With DFT-HSE06, we obtain for the carbon–tungsten complex (C_O–W_Hf) in monoclinic HfO2 (charge +1, spin 1/2, on the O site with 4 Hf at a mean 2.20 Å, about C1 symmetry, nucleus: W with 6 O at 1.89 to 2.25 Å and 1 C at 1.91 Å, part of the defect, 1.91 Å from the atom with the most spin) (remark: transition-metal guests' couplings missed their lab check; this charge is never the stable one; the PAW potential made test molecules' isotropic parts too large; the isotropic part lacks core polarization; in a test radical the isotropic part was over 25% off the all-electron value) a tungsten-183 isotropic HFCC of -21.2 MHz. Calculations on a gold interstitial defect in cubic BAs (in the lowest-energy configuration along its migration path) with DFT-PBEsol (remark: not checked against measurements) yield an Ω_rel for q = +1 with EF at the valence-band maximum of 26.5 Å^3 and a relaxation volume in charge state +1 with the Fermi level at the conduction band minimum of 25.4 Å^3. With binary-encounter-Bethe (BEB) theory on Hartree-Fock orbitals with an ωB97M-V threshold, we obtain for gaseous Co(CO)(NO)(PMe3) (name: carbonyl(nitrosyl)(trimethylphosphine)cobalt) (remark: not checked against measurements; its ionization threshold is unsure; spin-contaminated) a total cross section for ionization by electron impact at 50 eV of 17.1 Å², a total cross section for ionization by electron impact at 70 eV of 18.9 Å², a total cross section for ionization by electron impact at 100 eV of 19.1 Å², a total cross section for ionization by electron impact at 200 eV of 16.2 Å², a total cross section for ionization by electron impact at 500 eV of 10.1 Å² and a total cross section for ionization by electron impact at 1000 eV of 6.26 Å². Calculations on the reaction (O)2Si(SiCl3)Cl* + H2O → (O)2Si(SiCl3)(OH)* + HCl (co-reactant's ligand exchange; following O-H* + Si2Cl6 → O-Si(SiCl3)Cl2* + HCl and then O-H* + O-Si(SiCl3)Cl2* → (O)2Si(SiCl3)Cl* + HCl; the grafted Si is bonded to two O of the surface; SiCl3 = trichlorosilyl) on OH-functionalized amorphous SiO2 (4.1 groups/nm²) (cell area 1.45 nm²) with r2SCAN+rVV10 (remark: one patch of a glass that a learned potential made) yield a calculated E_LUMO − E_HOMO of the thin slab before the step (surface states counted) of 5.68 eV and a calculated transition-state bandgap of the thin slab with surface states included of 4.85 eV. Calculations on an O atom (bonded to 4 Zn; 3.13 Å from the defect) at an O vacancy (charge +2; the missing O was bonded to 2 Ga and 2 Zn; nearest metals Ga at 1.9 Å, Zn at 2.2 Å, Zn at 2.3 Å, Ga at 3.3 Å and Zn at 3.6 Å) in amorphous oxide of Ga and Zn in the atomic ratio 1:1 with HSE06 on r2SCAN geometries (remark: such values missed their lab check; a learned potential made the glass; includes a lasting rearrangement of the glass) yield a C_Q (e²qQ/h) of ¹⁷O of -1.51 MHz. Calculations on Cd on Ga's site next to Ge on Ga's site in wurtzite GaN (P63mc) (charge 0, atom: N with 1 Ge at 1.83 Å, 2 Ga at 1.93 to 1.94 Å and 1 Cd at 2.22 Å, 1.8 Å from the defect) with DFT-r2SCAN yield a QTAIM atomic charge of N in the ground state of -1.59 e and a N Bader charge variation ΔQ with respect to the perfect lattice of 0.02 e. Calculations on gaseous Al(MeCp) (name: (methylcyclopentadienyl)aluminium) with G0W0@ωB97X-D3(BJ)//ωB97X-D3(BJ) (remark: not checked against measurements) yield a binding energy of occupied level 8, counted from the highest, with levels of like energy grouped of 14.8 eV, a binding energy of occupied level 9, counted from the highest, with levels of like energy grouped of 15.0 eV, a binding energy of occupied level 10, counted from the highest, with levels of like energy grouped of 17.0 eV, a binding energy of occupied level 11, counted from the highest, with levels of like energy grouped of 17.9 eV, a binding energy of occupied level 12, counted from the highest, with levels of like energy grouped of 18.3 eV and a binding energy of occupied level 13, counted from the highest, with levels of like energy grouped of 21.6 eV. With RPBE, we obtain for Sb solute at the Σ3 (111)[1-10] STGB in fcc Cu (0.66 nm² per solute atom) (remark: only its sign in r2SCAN was checked against measurements) a Rice-Wang change in work of separation per solute atom, solute at its most stable site on either fracture surface (negative if embrittling) of -1.55 eV. Calculations on the reaction Rh(C2H4)2(acac)(g) + 13/2 H2(g) → Rh(s) + 2 CO(g) + 7 CH4(g) (acac: acetylacetonate) with rev-vdW-DF2 (remark: this method missed its lab check, putting depositions too far uphill) yield an electronic reaction energy ΔEr of -4.59 eV, a reaction Gibbs energy at 200 °C with all gaseous species at partial pressures of 1 bar of -5.45 eV, a reaction Gibbs energy at 300 °C with all gaseous species at partial pressures of 1 bar of -5.76 eV and a reaction Gibbs energy at 400 °C with all gaseous species at partial pressures of 1 bar of -6.05 eV. With rev-vdW-DF2, we obtain for Al(CH3CH(CH2)CH3)3I(a) → Al(CH3CH(CH2)CH3)3(a) + I(a) on Al/Cu-terminated η2-CuAl(001) in the b < c < a setting a length of the breaking Al-I bond in the transition state of 4.09 Å, a magnitude of the TS imaginary frequency with the slab atoms held fixed of 21 1/cm, a transition-state net Bader charge of the adsorbate of -0.84 e and a ZPE(TS) − ZPE(reactant state) of -0.02 eV. With HSE06 on r2SCAN geometries, we obtain for an In atom (bonded to 6 O; 3.15 Å from the defect) (the lower in coupling of 2 such) at interstitial H (charge -1; as a hydroxyl; nearest metals Zn at 2.5 Å, In at 2.7 Å, Zn at 2.7 Å, Zn at 2.8 Å and In at 3.1 Å) in a-InGaZnO (In:Ga:Zn = 2:1:3) (remark: such values missed their lab check, which had only other elements; a learned potential made the glass; metals trap two of the electrons, and in HSE06 such forms are almost never as stable as charge +1; includes a lasting rearrangement of the glass) a ¹¹⁵In nuclear quadrupole coupling constant (C_Q) of 132 MHz. With r2SCAN with semicore states, we obtain for an O atom (bonded to 3 In and 1 Zn at 2.04 to 2.50 Å) in a-InGaZnO (In:Ga:Zn = 5:1:3) (undefected host, quenched structure no. 5) (remark: such values missed their lab check; a learned potential made the glass) a C_Q (e²qQ/h) of ¹⁷O of 3.66 MHz. With r2SCAN on HSE06 geometries, we obtain for the arsenic–chlorine complex (As_Si–Cl_C) in 4H-SiC (P6_3mc) (4H polytype, charge +1, spin 1/2, on the hexagonal site of C and the hexagonal site of Si, about Cs symmetry, nucleus: C with 4 Si at 1.83 to 1.90 Å, 1.83 Å from the atom with the most spin) an atomic spin population (Voronoi partitioning) of 0.026 electrons. With HSE06-D3//r2SCAN+rVV10, we obtain for CoCp2 adsorbed on hydroxylated wurtzite ZnO(0001), with 5.6 bridging OH per nm² (coverage 0.92 per nm², reacted: split into CoC5H5 (on O) and C5H5 (on Zn), 5 Co-C bonds opened) (remark: not checked against measurements; the slab has an unscreened polarization field; other products may be lower) a ΔE_ads, reactive, from the gas phase (exothermic < 0) of -1.97 eV. Calculations on Si diffusion along the Σ9 (114)[1-10] symmetric tilt grain boundary in bcc W with RPBE (remark: the same calculation in r2SCAN missed its lab check; may depend on the cell's width) yield an Em^[22-1] (Si interstitial/interstitialcy) of 4.17 eV. With DFT-r2SCAN, we obtain for an ordered substitutional alloy with Si occupying 1/8 of the N sites in AlN (P6_3mc) (B4 parent lattice, cell formula Al8N7Si, cell symmetry P3m1, total charge 0, tensile axis [0001], uniaxial stress conditions) a μ_tot (per 16-atom cell, 10% tensile strain) of 0.62 μB, a μ_tot (per 16-atom cell, 10.6% tensile strain) of 0.62 μB and a μ_tot (per 16-atom cell, 11.2% tensile strain) of 0.62 μB. With DFT-r2SCAN, we obtain for Br bound to the Rh vacancy in RhAl (Pm-3m) (Br coordinated by 8 Al and 6 Rh) (remark: not checked against measurements; the small cell strains the interstitial, raising its energy) a binding energy of interstitial bromine to the vacancy excluding ZPE (positive for attraction) of 5.24 eV and an interstitial Br–vacancy binding energy including zero-point energy (positive = attractive) of 5.26 eV. Calculations on the band of the symmetric Mo-O stretch of O bonded to Mo (one mode per cell) at the reacting site after the step O-H* + MoO2Cl2 → O-MoO2Cl* + HCl on GaAs(110) with all Ga on-top sites singly occupied by OH and all As on-top sites by H (1.4 nm² surface cell) with rev-vdW-DF2 (remark: the product may have lower forms) yield a harmonic normal-mode frequency of 956 1/cm. Calculations on vanadium (V, which isn't a vacancy) on Cd's site in Mg3CdTe4 (P-43m) (an ordered alloy) with r2SCAN+rVV10 yield a nearest-neighbour V–Te distance, charge state 0 of 2.76 Å and an off-center distance of the V dopant, charge state 0 of 0.16 Å. With LAK on r2SCAN geometries, we obtain for an O atom (bonded to 1 In and 2 Ga at 1.87 to 2.14 Å) in amorphous oxide of In and Ga in the atomic ratio 1:2 (undefected host, quenched structure no. 8) (remark: such values missed their lab check; a learned potential made the glass) a C_Q (e²qQ/h) of ¹⁷O of 2.67 MHz. Calculations on an O atom (bonded to 1 In and 2 Ga at 1.88 to 2.08 Å) in a-InGaZnO (In:Ga:Zn = 1:4:1) (undefected host, quenched structure no. 7) with r2SCAN with semicore states (remark: such values missed their lab check; a learned potential made the glass) yield a C_Q (e²qQ/h) of ¹⁷O of 4.63 MHz. With TASK on r2SCAN+rVV10 geometries, we obtain for an orthorhombic (Pca2_1) ZrO2(001) ferroelectric capacitor with Mo(110) electrodes at zero bias (8 cation planes thick, bcc Mo strained to fit the film, abrupt single-domain model, polarization counted from cubic fluorite, with 1/2 O removed and 1/2 F added for each outermost cation at its top interface, at the top electrode) (remark: the same calculation in r2SCAN+rVV10 missed its lab check; includes any change in the interface's bonding) a ΔφBn on switching P from pointing toward the electrode to pointing away from it of -0.30 eV. Calculations on substitutional Ti on the Ni site at the Σ5(210)[001] symmetric tilt grain boundary of CsCl-type NiAl (solute concentration per unit boundary area: 1.36 nm⁻²) with DFT-PBEsol (remark: not checked against measurements) yield a ΔE_seg, most stable site, referenced to the like site in bulk NiAl (negative for binding) of -1.01 eV. Calculations on an O atom (bonded to 3 In and 1 Ga at 2.02 to 2.37 Å) in amorphous oxide of In and Ga in the atomic ratio 3:1 (undefected host, quenched structure no. 6) with LAK on r2SCAN geometries (remark: such values missed their lab check; a learned potential made the glass) yield a C_Q (e²qQ/h) of ¹⁷O of 2.42 MHz. With RPBE//r2SCAN+rVV10, we obtain for the etch step (*Si)2(*SiF)SiF + H2O(g) → (*Si)2SiF(OH) + *SiHF (H2O breaking the Si-Si dimer bond) on Si(100)-(2×1), with one F on each dimer atom (1.18 nm² cell) (remark: r2SCAN+rVV10 missed its lab check on barriers) an E_act (adsorbed reactants → TS) of 1.23 eV. With r2SCAN ΔSCF, we obtain for a metal with a share of the trapped electrons at an O vacancy (charge 0) in amorphous In2O3 (a-In2O3) (remark: not checked against measurements; a learned potential made the glass; most sites may ionize in a larger cell; some sites aren't minima in HSE06; some sites include a lasting rearrangement of the glass) a mean In 3d core-level binding-energy shift over the 11 sites bonded to 5 O (relative to the In mean in the defect-free film) of -0.26 eV. With LAK on r2SCAN geometries, we obtain for a Ga atom (bonded to 5 O at 1.82 to 2.14 Å) in a-InGaZnO (In:Ga:Zn = 3:1:1) (undefected host, quenched structure no. 7) (remark: such values missed their lab check; a learned potential made the glass) a ⁷¹Ga C_Q of -28.9 MHz. With HISS, we obtain for a Si vacancy with added H near the interface of HfO2/SiO2 on Si(001) (3.0 Å deep in Si, interface 1, top SiO2/Si(001) interface) (remark: one site in one model; the same calculation in HSE06 missed its lab check) a trap energy ET − EV for the +1/0 transition, referenced to the Si valence band of 0.26 eV and a trap energy ET − EV for the 0/-1 transition, referenced to the Si valence band of 1.12 eV. Calculations on the reactant complex of the gas-phase oxygen transfer Cu(acac) + N2O → CuO(acac) + N2 (singlet; acac: acetylacetonate) with r2SCAN-D4//ωB97X-D3(BJ) (remark: not checked against measurements) yield a H_rel (298 K, separated reactants as zero) of -96.5 kJ/mol. Calculations on vanadium substituting for germanium in ordered GeSe0.25S0.75 (P-1) (ordered alloy, 2i site, 3 S neighbors at 2.44 Å on average, most favorable growth conditions for the defect, Δμ_V = -2.26 eV, Δμ_Ge = 0 eV relative to the elements) with r2SCAN+rVV10 with HSE06 band edges (remark: the defect may not keep this charge in a larger cell; not checked against measurements) yield a formation energy at the VBM for charge state -1 of 2.78 eV. Calculations on one Xe atom in H-containing amorphous SiBCN (8 at.% H, simulated as Si28B24N54C8H10) (at one cell's bottleneck, in a ring of 5 Si, 4 B, 1 C and 8 N atoms, centred 1.65 Å from the nearest atom of the undisturbed glass, closest contact Xe to H 2.00 Å) with PBE0-D3(BJ) on r2SCAN+rVV10 geometries (remark: not checked against measurements; the glass is a bond-switching model) yield a percolation barrier for permeation through the glass, measured from the free gas of 1.68 eV and a percolation barrier for diffusion through the glass, measured from the deepest site of 2.02 eV. With DFT-r2SCAN, we obtain for an In atom (with a share of the trapped electrons; neighbours O at 2.07, 2.40, 2.41 and 2.46 Å; nearest metal In at 3.00 Å; 1.59 Å from the defect) at an O vacancy (charge 0; the missing O was bonded to 3 In and 1 Zn; nearest metals In at 1.6 Å, In at 2.1 Å, In at 2.4 Å, Zn at 2.7 Å and In at 3.7 Å) in amorphous In-Zn oxide (In:Zn = 2:1) (remark: a learned potential made the glass; it may ionize in a larger cell) an excess s-electron population in the atomic sphere over that of the same atom in the absence of the defect of 0.22.